Simulation summary

r2SCAN+rVV10 predicts that MeOH adsorbed on AlN(0001), with three F for every four top Al atoms (molecular adsorption, coverage 1.00 nm⁻²) (remark: the slab has an unscreened polarization field; a bond of the surface opens) has a d_min(O_ads-Al_surf) of 1.84 angstrom, a min. d(H···F), H-bond with the adsorbed molecule's O-H as the donor of 1.63 angstrom, a largest-magnitude change in C-O bond length on adsorption (signed) of 0.039 angstrom, a largest-magnitude change in O-H bond length on adsorption (signed) of 0.031 angstrom and a largest-magnitude change in C-H bond length on adsorption (signed) of -0.009 angstrom.